DFT results

Ga4Ni2Ca3 (C2/m, monoclinic) was studied in r²SCAN, where its NN Ni–Ga separation equals 2.36 Å, its NN Ca–Ni separation equals 3.03 Å and its NN Ca–Ga separation equals 3.08 Å.

Within r²SCAN, Al2CuPdLa (P4/nmm, tetragonal) is found to have a NN Pd–Al separation of 2.52 Å, a NN Cu–Al separation of 2.53 Å and a NN La–Cu separation of 3.26 Å.

Cr2GeN (Cmcm) was studied in r²SCAN, where its NN Cr–N separation equals 2.06 Å and its NN Cr–Ge separation equals 2.59 Å.

In2Au8Sb (P-1, triclinic) was studied in r²SCAN, where its NN Au–In separation equals 2.76 Å, its shortest Au–Au distance equals 2.79 Å and its NN Au–Sb separation equals 2.81 Å.

SrLiN (Pnma, orthorhombic) was studied in r²SCAN, where its NN Li–N separation equals 2.07 Å and its NN Sr–N separation equals 2.63 Å.

Al2Mg2Se5 (P-3m1, trigonal) was studied in r2SCAN+rVV10, where its NN Al–Se separation equals 2.29 Å and its NN Mg–Se separation equals 2.65 Å.

Pd3Au3In2 (Pmmm) was studied in r²SCAN, where its NN Pd–In separation equals 2.82 Å, its NN Pd–Au separation equals 2.85 Å and its shortest Au–Au distance equals 2.89 Å.

Within r2SCAN+rVV10, PuBi2Rb3Te6 (C2/m, monoclinic) is found to have a NN Bi–Te separation of 3.16 Å, a NN Pu–Te separation of 3.16 Å and a NN Rb–Te separation of 3.62 Å.

Mg2Pt3CuSi4 (P-4m2) was studied in r²SCAN, where its NN Pt–Si separation equals 2.38 Å, its NN Cu–Si separation equals 2.43 Å and its NN Mg–Si separation equals 2.92 Å.

CuSe3Br (Pmna, orthorhombic) was studied in r²SCAN, where its NN Cu–Se separation equals 2.36 Å, its shortest Se–Se distance equals 2.36 Å and its NN Cu–Br separation equals 2.50 Å.

Within r²SCAN, Ti3MnRu4 (P4/mmm) is found to have a NN Ti–Ru separation of 2.60 Å and a NN Mn–Ru separation of 2.67 Å.

Ga5Zn (Cmmm, orthorhombic) was studied in r²SCAN, where its shortest Ga–Ga distance equals 2.86 Å and its NN Zn–Ga separation equals 2.86 Å.

Within r²SCAN, Ni3Mg2Ge (R-3m, rhombohedral) is found to have a NN Ni–Ge separation of 2.36 Å and a NN Mg–Ni separation of 2.75 Å.

In4Au2YCa (Amm2, orthorhombic) was studied in r²SCAN, where its NN Au–In separation equals 2.82 Å, its NN Ca–Au separation equals 3.10 Å and its NN Y–Au separation equals 3.10 Å.

Co13Y3B2 (P6/mmm, hexagonal) was studied in r²SCAN, where its NN Co–B separation equals 2.05 Å, its shortest Co–Co distance equals 2.38 Å, its NN Y–B separation equals 2.89 Å and its NN Y–Co separation equals 2.89 Å.

Within r²SCAN, Sn4AuPd3Sr2 (P-4m2, tetragonal) is found to have a NN Pd–Sn separation of 2.66 Å, a NN Au–Sn separation of 2.72 Å and a NN Sr–Sn separation of 3.54 Å.